Task: estimate the r²SCAN result for Sr2Ag6ZnGa (C2/m).
Answer: quadrupole coupling size (Zn) 16.8 MHz, highest NQR line (Zn) 4.98 MHz, field gradient Vzz (Ga) 4.69 ×10²¹ V/m², field gradient's asymmetry (Ga) 0.45, quadrupole coupling size (Ga) 19.4 MHz and highest NQR line (Ga) 10.0 MHz